Calculated properties

Formula, Symmetry, Case, Method, Result
Pb₄HgS₅, "R3̄m, rhombohedral", -, HSE06, calculated minimum direct band gap 1.048 eV
Al₂K₂IBr₅, "P1, triclinic", on the lattice of K2In2IBr5, GW (G0W0 from HSE06), calculated minimum direct band gap 3.564 eV
Ca3As2, P63/mmc, -, DSH, calculated minimum direct band gap 2.536 eV; median optical transition energy E_med 5.123 eV
InCuSc₂O₅, "P3m1, trigonal", at 9 GPa, HSE06, calculated minimum direct band gap 0.320 eV
cesium uranyl tetrachloride (Cs₂UO₂Cl₄), "C2/m, monoclinic", +3% biaxial strain in the (010) plane, HSE06, calculated minimum direct band gap 4.266 eV
AgHg2GaTe4, I-42m, -, HSE06, calculated minimum direct band gap 0.551 eV; hole effective mass mh* harmonically averaged over directions 0.152 m₀
HgN6, P21/c, -, r²SCAN+D3(BJ), calculated minimum direct band gap 2.741 eV
ScSeCl₇, "P1, triclinic", -, LDA, calculated minimum direct band gap 2.744 eV
OCl₂, "I4₁/amd, tetragonal", at 2 GPa, GLLB-SC, calculated minimum direct band gap 2.807 eV
ZnIn2GeO6, R3, -2.4% uniaxial strain along [0001], vdW-DF-C09, calculated minimum direct band gap 1.666 eV
Ge₂H₆O₂S, "Cmcm, orthorhombic", -0.75% uniaxial strain along [010], HSE06+D3, calculated minimum direct band gap 4.331 eV; hole effective mass mh* harmonically averaged over directions 1.567 m₀
ZrCaN₂, "P4/nmm, tetragonal", -, r²SCANh, calculated minimum direct band gap 2.608 eV; median optical transition energy E_med 6.778 eV